Formula & Symmetry & Method & Remark & Energy relative to the composition-weighted average of MgGeP₂ and MgGeN₂ in their I4̄2d forms [meV/atom] \\
\hline
Mg₂Ge₂PN₃ & C2 & LDA & doubtful: it includes the strain energy of another functional's geometry & 126.8 \\
MgGePN & I212121 & r2SCAN+D3(BJ) & doubtful: it includes the strain energy of another functional's geometry & 206.4 \\